Simulation summary

[r2SCAN+rVV10//rev-vdW-DF2] *SiCl2CH3 → *SiClCH3 + *Cl over Mo(110) (remark: the same calculation in rev-vdW-DF2 missed its lab check; further bonds break past the saddle): forward barrier Ea,fwd, referenced to the adsorbed reactant = 0.02 eV
[optB88-vdW//rev-vdW-DF2] COOH(ads) → CO(ads) + OH(ads) on Ru(10-15) (remark: the same calculation in rev-vdW-DF2 missed its lab check): forward barrier Ea,fwd, referenced to the adsorbed reactant = 0.35 eV
[rev-vdW-DF2] decomposition of adsorbed IrCl to Ir and Cl adatoms on Ir(111) precovered with 9.7 × 10¹⁴ O atoms/cm², simulation cell of 1.03 nm² in the surface plane (remark: this method missed its lab check on clean surfaces' barriers; the layer rearranges into a higher form than its reference, and a lower one may exist; the barrier may be too high, as the path starts above the reactants' lowest state; the saddle has no imaginary mode on a rigid slab; the search may have missed a lower arrangement of the layer): forward barrier Ea,fwd, referenced to the adsorbed reactant = 2.17 eV, reverse activation barrier from the separately adsorbed products = 1.57 eV
[rev-vdW-DF2] CH2CCCH(ads) → CH2CC(ads) + CH(ads) on Rh(211) (remark: this method missed its lab check): forward barrier Ea,fwd, referenced to the adsorbed reactant = 1.15 eV
[r2SCAN+rVV10//rev-vdW-DF2] CH3CH2CH2CH3(ads) → CH3CH2CH2CH2(ads) + H(ads) on CoSi(100) with mixed Co/Si termination (remark: the same calculation in rev-vdW-DF2 missed its lab check; the barrier may be too low, as DFT didn't follow the whole path; the slab's lower magnetic state isn't used): forward barrier Ea,fwd, referenced to the adsorbed reactant = 0.76 eV, transition-state energy relative to the gas-phase reactant = 0.12 eV